DFT results

hybrid DFT (HSE06) gives tetragonal LiYO2 a lowest optical phonon at the zone centre (negative if imaginary) of -83.39 cm⁻¹.
DFT (LDA) gives Cu2O (space group Cmcm) (remark: doubtful: it includes the strain energy of another functional's geometry) a formation energy of -0.38 eV/atom. Experiment gives Cu2O (Cu2O type, Pn-3m) a formation enthalpy of -167 kJ/mol, or -0.577 eV/atom (298 K).
GW (G0W0@LDA) predicts that cubic perovskite cesium calcium bromide (ε_[001] = +1%, uniaxial) has a computed smallest direct gap of 6.705 eV.
DFT-PBEsol gives ordered PbZnS0.5TeSe0.5 (space group #6) a formation energy of -0.37 eV/atom.
RS-DDH predicts that CaBiAsO6 (space group #149) ((11-20) biaxial strain, ε = +0.5%) has a computed band gap of 3.99 eV.
DFT-PBEsol predicts that PbCdSn2S4 (space group #10) has a lowest optical phonon at the zone centre (negative if imaginary) of 34.81 cm⁻¹.
DFT (LDA) gives PdSbAs (space group #31) (+1.6% biaxial strain in (001), no Poisson relaxation) a density of states within about 0.2 eV of the Fermi level of 0.404 states/eV per atom, an energy relative to the unstrained cell of 8.083 meV/atom and a mean in-plane stress, positive in tension of 3.857 GPa.
DFT-PBEsol gives Cs2Rb3LiF6 (space group #5) a lowest optical phonon at the zone centre (negative if imaginary) of -116.1 cm⁻¹, a mean electronic relative permittivity of 2.216 and a long-wavelength refractive index (mean over directions) of 1.489.
DFT (r2SCAN) predicts that ZnIn3AsTe4 (space group P1) has a computed band gap of 1.11 eV.
revTPSS predicts that Li4RaSb2 (space group #166) ((0001) biaxial strain, ε = +0.5%) has a computed band gap of 0.57 eV.
hybrid DFT (HSE06) gives NaRbKAs (space group #216) a density of 2.721 g/cm³, a mean distance to the nearest neighbour of 3.533 Å, a lattice constant a of 8.159 Å and a mean distance from the Na site to its 8 nearest neighbours of 3.533 Å.
rev-vdW-DF2 gives Pt8Ag (space group #139) (remark: doubtful: it includes the strain energy of another functional's geometry) a formation energy of 0.03 eV/atom.
r2SCAN+rVV10 predicts that CsVOBr3Cl (space group #1) (remark: doubtful: two programs disagree under rVV10) has a hole mass (harmonic mean over directions) of 2.773 m_e.
hybrid DFT (HSE06) gives MgPb3SnTe5 (space group #160) a formation energy of -0.52 eV/atom.
DFT (LDA) gives ordered In0.5Ga0.5P (space group #156) a volume of 22.3 Å³/atom.
hybrid DFT (HSE06) predicts that Sc2MnAuC (space group P4/mmm) (at 6 GPa) (remark: not the ground state) has a density of states within about 0.2 eV of the Fermi level of 0.287 states/eV per atom, a spin polarisation near the Fermi level of 24.05 % and a largest spin moment on one atom of 3.566 μB.
DFT (r2SCAN) gives Sc4InN2S (space group #187) (in the unit cell of Sc4InC2S) a mean distance to the nearest neighbour of 2.467 Å and a mean distance from the N site to its 6 nearest neighbours of 2.302 Å.
rVV10 gives Pb2SnCl6 (space group #166) a lowest optical phonon at the zone centre (negative if imaginary) of 20.85 cm⁻¹.
AM05 gives SrCaAgSb (space group #216) a lowest optical phonon at the zone centre (negative if imaginary) of 64.40 cm⁻¹.
DFT-PBEsol gives ordered Hg0.5Cd0.5S (space group #8) a lowest optical phonon at the zone centre (negative if imaginary) of 24.96 cm⁻¹.
DFT (r2SCAN) predicts that FeRh2In (space group Fm-3m) has a density of states within about 0.2 eV of the Fermi level of 0.912 states/eV per atom, a mean Fermi velocity of 2.081 10⁵ m/s, a spin polarisation near the Fermi level of -62.21 % and a largest spin moment on one atom of 3.499 μB.
PET-OMat-S (machine-learned potential) gives LaCu4In (space group #216) a bulk modulus of 84 GPa.
DFT-PBEsol gives LiFeBr4 (space group #65) (remark: doubtful: it relaxed to a cell whose proportions differ from the given one's by over 8%) a formation energy of -0.88 eV/atom.
DFT (r2SCAN) gives FePt2Ni2 (space group #12) a lattice constant a of 4.637 Å, a lattice constant b of 2.679 Å, a lattice constant c of 10.63 Å, a density of 14.32 g/cm³, a mean distance to the nearest neighbour of 2.518 Å and a mean distance from Fe to its 12 nearest neighbours of 2.555 Å.